First-principles data

| formula | system | functional | remark | Ni 2p3/2 core-level binding energy (CLBE, Fermi-level reference, aligned to one measured peak) [eV] |
|---|---|---|---|---|
| bare NiSi(010), in the setting Pnma, whose b is the shortest axis | surface Ni atom (bonded to 4 Si, and to Cl of the adsorbate; 0.1 Å above the adsorbate-free surface's top heavy atom; one of 2 alike) beside intact adsorbed PCl3, coverage 0.89 per nm² | RPBE ΔSCF on r²SCAN+rVV10 geometries | its lab check passed, but had no case like this; the thin slab distorts; the surface is metastable, as it has a lower form; its calibration, in a metal, may not carry over; at best metastable, as a reacted form is lower | 852.91 |